Computed values

- Zn8Ir2Rh (#71): r2SCAN abs. cross section per particle volume (small sphere in water, 400–700 nm) 17 μm²/μm³, abs. cross section per particle volume (small sphere in water, 700–1350 nm) 4.6 μm²/μm³
- AsSe2 (#5): r2SCAN+rVV10 average QTAIM atomic volume of As 21.8 Å³, average QTAIM atomic volume of Se 28.8 Å³
- Mn2TiB4 (#71): r2SCAN abs. cross section per particle volume (small sphere in water, 400–700 nm) 14 μm²/μm³, abs. cross section per particle volume (small sphere in water, 700–1350 nm) 5.0 μm²/μm³
- GaLiOS (#26): r2SCAN electron occupation of the 3p subshell per sulfur atom 4.8, band center ε_3p − E_VBM of occupied S states -1.57 eV